Calculated properties

LAK predicts that a two-dimensional crystal of AtLaO (#129) (1-layer) has a valence band maximum below the vacuum level of 6.10 eV.

HISS gives the (11-20) surface of RuRhCoAl (P3m1) (8.2 Å film) a near-Fermi-level density of states (DOS, window half-width ≈ 0.2 eV) of 0.301 states/eV per atom, a spin polarization P close to the Fermi level of 5.16 % and a highest spin moment of any atom of 2.422 Bohr magnetons.

PBEsol predicts that TaW5Mo (Fmm2) has a near-Fermi-level density of states (DOS, window half-width ≈ 0.4 eV) of 0.454 states/eV per atom.

r2SCAN+SOC predicts that the (10$\bar{1}$0) surface plane of intermetallic Mg$_{6}$Pt$_{2}$Ag (#164) (slab thickness = 4.0 Å) has a work function Φ of 3.13 eV.

HSE06 gives a neutral scandium vacancy (V$_{Sc}$) in FMoO$_{4}$Sc (#12) (28-atom cell, μ$_{i}$ = μ$_{i}$(pure element)) a defect formation enthalpy ΔH$_{f}$ of 17.45 eV.

r2SCAN predicts that the (010) surface plane of intermetallic BaZnIn (#12) (slab thickness = 5.0 Å) has a near-Fermi-level density of states (DOS, window half-width ≈ 0.2 eV) of 0.786 states/eV per atom.

r2SCAN+D3(BJ) predicts that neutral antisite scandium on the aluminum sublattice (Sc$_{Al}$) in ordered Sc$_{0.4}$Ga$_{0.2}$Al$_{0.4}$N (#166) (40-atom cell, μ$_{i}$ = μ$_{i}$(pure element)) has a defect formation enthalpy ΔH$_{f}$ of -1.29 eV.

LDA gives Sn substituting for In (next to 3 P and 1 Sb) in In2GaP2Sb (Cm) (1 in 12) a computed ε(lowest unoccupied) − ε(highest occupied) of 0.000 eV.

EAM (force field) predicts that intermetallic WCoPt$_{2}$ (#139) has a lowest zone-centre optic mode frequency (negative when imaginary) of 102.6 cm^-1.

MS-B86bl predicts that the (010) surface plane of CGe$_{3}$Si (#8) (slab thickness = 7.3 Å) has a valence band maximum below the vacuum level of 4.72 eV.

r2SCAN+D3(BJ) gives indium incorporated on the molybdenum sublattice (In$_{Mo}$) (site 3 of 3) in Mo$_{3}$S$_{5}$Se$_{3}$Ti (#8) (substitution level 1/6) an energy of substitution of 3.21 eV.

r2SCAN+SOC gives intermetallic Zr$_{3}$Ga$_{5}$ (#63) a near-Fermi-level density of states (DOS, window half-width ≈ 0.4 eV) of 0.350 states/eV per atom.

As measured, MgTe (phase not stated) has a band gap of 3.5 eV (approximate). HSE06 gives NiAs-type magnesium telluride (#194) a computed largest gap near E$_{F}$ of 1.462 eV and a computed ε(lowest unoccupied) − ε(highest occupied) of 1.462 eV.

r2SCAN gives the (110) surface plane of intermetallic LiNbIrAl (#216) (slab thickness = 10.8 Å) a work function Φ of 3.64 eV.

optB88-vdW gives rhodium nickel silicide (RhNiSi$_{2}$) (#99) a near-Fermi-level density of states (DOS, window half-width ≈ 0.4 eV) of 0.382 states/eV per atom.

r2SCAN predicts that ordered PbS$_{0.125}$Se$_{0.375}$Te$_{0.5}$ (#166) has a lattice constant a of 8.954 Å and a lattice parameter c of 21.90 Å.

PBEsol gives the (100) surface plane of cerium titanium germanide (CeTiGe) (#129) (slab thickness = 10.0 Å) a surface energy per unit area of 1.57 J m-2.

r2SCAN+SOC predicts that Hg substituting for Ga in Zr4GaSb (P4/mcc) (1 in 4) (remark: doubtful: it includes the strain energy of another functional's geometry) has an energy of substitution of 1.17 eV.

SevenNet-l3i5+D3(BJ) (machine-learned potential) gives ordered Ta$_{1.25}$Nb$_{0.75}$O$_{3}$ (#1) an alloy formation enthalpy from the R$\bar{3}$ parent compounds Nb$_{2}$O$_{3}$ and Ta$_{2}$O$_{3}$ of -33.04 meV atom⁻¹.

PBEsol gives ordered Mg$_{0.25}$Cd$_{0.75}$Te$_{0.125}$S$_{0.125}$Se$_{0.75}$ (#1) an E$_{form}$ of -0.70 eV per atom.

r2SCAN predicts that a neutral barium vacancy (V$_{Ba}$) (site 1 of 2) in intermetallic Ba$_{6}$RhPd (#12) (simulation box of 32 atoms) has a near-Fermi-level density of states (DOS, window half-width ≈ 0.4 eV) of 0.778 states/eV per atom.

PBEsol gives nickel oxide (Ni$_{5}$O$_{8}$) (#166) (remark: doubtful) a lattice constant a of 5.632 Å and a lattice parameter c of 14.10 Å.

r2SCAN+D3(BJ) predicts that Na substituting for Si in stishovite (SiO2) (P42/mnm) (1 in 16) has an energy of substitution of 11.75 eV.

PBEsol gives the (0001) surface plane of C40 tantalum digermanide (#181) (slab thickness = 9.0 Å) a near-Fermi-level density of states (DOS, window half-width ≈ 0.2 eV) of 0.683 states/eV per atom.

MACE-MPA-0 (machine-learned potential) gives IrCo7Ni2 (C2/m) a bulk elastic modulus of 217 GPa.

HISS predicts that the (100) surface plane of CdSSe$_{2}$Zn$_{2}$ (#119) (slab thickness = 6.0 Å) has an electron affinity χ of 3.48 eV.

r2SCAN predicts that SrTaIr (P4/nmm) has a computed band gap of 0.00 eV.

PBEsol gives the (10$\bar{1}$0) surface plane of intermetallic Pd$_{5}$AgSn$_{3}$ (#193) (slab thickness = 13.7 Å) a surface energy per unit area of 1.09 J m-2.

LDA+U+SOC gives a slab model of the (110) surface of intermetallic SrLa$_{2}$ (~8 Å thick) a work function Φ of 2.91 eV.

HISS predicts that a sheet of NbPo2H (R3m) (2 layers) has a computed direct gap E$_{g}$,dir of 2.040 eV.

PBEsol predicts that the (001) surface of Ti3Zn2O (P4132) (6.7 Å film) has a surface energy per unit area of 2.23 J m-2.

r2SCAN gives sulfur incorporated on the oxygen sublattice (S$_{O}$) (site 3 of 4) in barium tungsten oxide (Ba$_{2}$WO$_{5}$) (#62) (substitution level 1/20) a lattice constant a of 7.466 Å, a lattice parameter b of 5.792 Å, a lattice parameter c of 11.90 Å, a mean dopant–nearest-neighbour distance of 2.409 Å and a relative change in mean atomic volume of 4.829 %.